- monoclinic HfO2 (space group P21/c), ruthenium interstitial, total magnetization (μB): 2 for q = +4, 1 for q = +3: HSE06 (remark: an unsure charge correction; such energies were too low in their lab check) vertical emission energy for radiative capture of an electron by the defect in charge state +4 3.81 eV, vertical optical transition energy for electron ionization at q = +3 5.69 eV
- beta-Si3N4 (space group P63/m), rhenium on the silicon site, total magnetization (μB): 1 for q = 0, 0 for q = -1: r2SCAN (remark: such energies were too low in their lab check) vertical emission energy for radiative capture of an electron by the defect in charge state 0 1.41 eV, vertical optical transition energy for electron ionization at q = -1 2.70 eV, Eem for hole capture at q = -1 (vertical, if radiative) 2.29 eV, vertical photoionisation energy for hole release from charge state 0 3.58 eV
- aluminum nitride (AlN), nickel on the aluminum site, total magnetization (μB): 2 for q = +1, 3 for q = 0: HSE06 (remark: such energies were too low in their lab check) vertical emission energy for radiative capture of an electron by the defect in charge state +1 4.87 eV, vertical photoionisation energy for hole release from charge state +1 0.72 eV
- indium gallium zinc oxide (InGaZnO4) (space group P2/m), chromium on the gallium site, ordered cation arrangement, net magnetization 2 μB (q = +1), 3 μB (q = 0): DD-r²SCAN (remark: such values missed their lab check) vertical emission energy for radiative capture of an electron by the defect in charge state +1 0.36 eV, vertical optical transition energy for electron ionization at q = 0 3.24 eV, Eem for hole capture at q = 0 (vertical, if radiative) 0.85 eV, vertical photoionisation energy for hole release from charge state +1 3.72 eV